BIn₃P₂Sb₂ in Cm; PET-OMAD-S (machine-learned potential); volume: 25.1 Å³ per atom